Computed values

[rev-vdW-DF2] bare m-WO₃(001) surface, ordered monolayer of the thiol C6HF5S (R-SH → RS* + H*, R = pentafluorophenyl, H* on a surface anion), packing density 1.84 molecules/nm², 1 per supercell (remark: this kind of calculation missed its lab check; protons moved, so the layer isn't quite the equation's product): d_SAM (top uncoated-surface atom to top adsorbate atom, excl. H) = 3.7 Å
[rev-vdW-DF2] pristine (101̄0) surface of wurtzite ZnO, ordered monolayer of C6H6O (R-OH → RO* + H*, R = phenyl, H* on a surface anion), packing density 2.98 molecules/nm², 1 per supercell (remark: this kind of calculation missed its lab check): d_SAM (top uncoated-surface atom to top adsorbate atom, excl. H) = 3.4 Å
[rev-vdW-DF2] pristine (110) facet of W, ordered monolayer of the phosphonic acid C18H39O3P (R-PO(OH)2 → RPO3H* + ½ H2, R = octadecyl), packing density 4.04 molecules/nm², 2 per supercell (remark: this kind of calculation missed its lab check): d_SAM (top uncoated-surface atom to top adsorbate atom, excl. H) = 19.6 Å
[rev-vdW-DF2] pristine (111) facet of Al, ordered monolayer of the phosphonic acid C12H27O3P (R-PO(OH)2 → RPO3* + H2, R = dodecyl), packing density 4.15 molecules/nm², 2 per supercell (remark: this kind of calculation missed its lab check): d_SAM (top uncoated-surface atom to top adsorbate atom, excl. H) = 14.1 Å
[rev-vdW-DF2] pristine (111) facet of Au, ordered monolayer of the sulfonic acid C8H18O3S (R-SO3H → RSO3* + ½ H2, R = octyl), packing density 3.92 molecules/nm², 2 per supercell (remark: this kind of calculation missed its lab check; without the herringbone reconstruction): d_SAM (top uncoated-surface atom to top adsorbate atom, excl. H) = 10.4 Å